First-principles data

We ran r2SCAN+rVV10 with HSE06 band edges on the InSe(0001) [P6_3/mmc]/RbLaSe2(0001) interface and found that its VBO (InSe relative to RbLaSe2) is -1.43 eV and its CBO (InSe relative to RbLaSe2) is -3.18 eV.
We ran r2SCAN+rVV10 with HSE06 band edges on Fm-3m Rb2TeCl6(111) on P63/mmc Li3P(0001) and found that its VBO (Rb2TeCl6 relative to Li3P) is -2.59 eV and its CBO (Rb2TeCl6 relative to Li3P) is -0.800 eV.
When Ag(100) on top of La2O2Se(0001), coincidence cell 3 is calculated with r2SCAN+rVV10 (remark: this method failed a lab check: work of separation), the ideal work of separation is 0.775 J/m².
We ran r2SCAN+rVV10 with HSE06 band edges on I-42m Cu2WS4(001) on Fd-3m Ge(110), fit 2 and found that its VBO (Cu2WS4 relative to Ge) is -1.73 eV and its CBO (Cu2WS4 relative to Ge) is -0.103 eV.
We ran evGW0 from r2SCAN on TaNbO2N2 (P2_1, #4) and found that its minimum vertical QP gap in eigenvalue-only self-consistent GW with fixed W (evGW0) is 2.97 eV.
When the RuAl2(001)/HfS2(0001) interface is calculated with r2SCAN+rVV10 with HSE06 band edges, the VBO (RuAl2 relative to HfS2) is 1.71 eV and the CBO (RuAl2 relative to HfS2) is 0.455 eV.
We ran r2SCAN+rVV10 on CsBr(110) on top of MgSe(100), coincidence cell 2 and found that its ideal work of separation is 0.294 J/m², its shortest nearest-neighbour distance across the interface is 2.71 Å and its potential step due to the interface dipole is -1.03 eV.
We ran r2SCAN+rVV10 on Mg(10-10) on top of ScAlCO(01-12) and found that its shortest nearest-neighbour distance across the interface is 2.11 Å and its potential step due to the interface dipole is 0.853 eV.